| Crystal | System | Functional | Remark | Length of the Mo–H bond [Å] | Smallest bond length d(Mo–Mo) [Å] | Largest bond length d(Mo–Mo) [Å] |
|---|---|---|---|---|---|---|
| bare Mo(110) | surface Mo atom (bonded to H and 10 Mo; level with the adsorbate-free surface's top heavy atom; one of 2 alike) beside the adsorbed product of the step BH3 → BH2* + H*, coverage 0.89 per nm² | r2SCAN+rVV10 | the product may have lower forms | 2.03 | 2.66 | 3.15 |